V_O with NH added, near the amorphous La2O3/amorphous SiO2 interface, d_int = 0.5 Å (in a-La2O3, from interface #1) by HISS (remark: one site in one model; the passivant doesn't stay bonded at the defect; includes a wider rearrangement of the stack; its depth differs with its charge; not checked against measurements) => energy released on capture of a gas-phase NH radical (EF = E_VBM + Eg in amorphous La2O3) 7.42 eV
V_O–NH complex near the o-Hf0.5Zr0.5O2(100)/a-Al2O3 interface, d_int = 0.0 Å (in a-Al2O3, from interface #1) by HISS (remark: one site in one model; the passivant doesn't stay bonded at the defect; not checked against measurements) => EB vs. free NH radical, positive if bound, constant charge +1 3.90 eV
sulfur vacancy with added NH near the interface of amorphous SiO2 on monolayer MoS2, 1.5 Å from interface 1 in monolayer MoS2 by r²SCAN+rVV10 (remark: one site in one model; a broken-symmetry spin state; not checked against measurements) => binding energy (positive if bound) relative to a free NH radical (Fermi level at the CBM of monolayer MoS2) 6.00 eV